{"formula": "tetragonal Sr2Pt4BiAs3", "sg": "P-4m2, tetragonal", "xc": "HSE06 hybrid DFT", "calculated energy gap [eV]": 0.00}
{"formula": "tetragonal Fe4Ni", "sg": "I4/m, tetragonal", "xc": "r2SCAN meta-GGA", "V/N [Å^3/atom]": 11.6}
{"formula": "tetragonal Tl3InBr4", "sg": "I4/mmm, tetragonal", "xc": "r2SCAN+rVV10", "V/N [Å^3/atom]": 35.8}
{"formula": "tetragonal Sc2AgZn2", "sg": "P4/mbm, tetragonal", "xc": "r2SCAN meta-GGA", "small-sphere absorption in water over the 400–700 nm range [μm²/μm³]": 25, "small-sphere absorption in water over the 700–1350 nm range [μm²/μm³]": 6.5}
{"formula": "NpF3", "sg": "P63/mmc", "xc": "r2SCAN+U", "V/N [Å^3/atom]": 13.5}
{"formula": "orthorhombic Y3GaS", "sg": "Cmcm, orthorhombic", "xc": "r2SCAN+rVV10", "Bader volume averaged over Y sites [Å3]": 19.8, "Bader volume averaged over Ga sites [Å3]": 38.0, "Bader volume averaged over S sites [Å3]": 26.8}
{"formula": "LiZr3In4", "sg": "P4/mmm", "xc": "r2SCAN meta-GGA", "Li–In nearest-neighbor distance [angstrom]": 2.83, "Zr–In nearest-neighbor distance [angstrom]": 3.11}
{"formula": "tetragonal La5Cu2Ge", "sg": "I4/mcm, tetragonal", "xc": "r2SCAN meta-GGA", "ΔHf [eV atom⁻¹]": -0.33}
{"formula": "C24H20I8N2", "sg": "P-1", "xc": "r2SCAN+rVV10", "ΔHf [eV atom⁻¹]": -0.01}
{"formula": "Ti4Mn2In5", "sg": "P2/m", "xc": "r2SCAN meta-GGA", "5p orbital population per In atom (occupied states)": 2.3, "occupied In 5p band center relative to the Fermi level [eV]": -3.15}
{"formula": "cubic Nb6OsPt", "sg": "Pm-3, cubic", "xc": "r2SCAN meta-GGA", "density of states at the Fermi level [per eV per atom]": 0.57}
{"formula": "C12H11NO6", "sg": "P-1", "xc": "r2SCAN+rVV10", "V/N [Å^3/atom]": 9.3}